formula, symmetry, system, functional, result
scandium vanadium oxide (Sc3VO6), "R3, #146", -, DFT-PBEsol, net magnetization 0.20 μB per atom
Ge7Si4C3, R3m, +2.4% biaxial strain in the (0001) plane, DFT-PBEsol, DOS near EF (about ±0.4 eV) 0.097 states/eV per atom; energy difference ΔE with respect to the unstrained lattice 11.19 meV/atom; mean in-plane stress (negative in compression) 4.369 GPa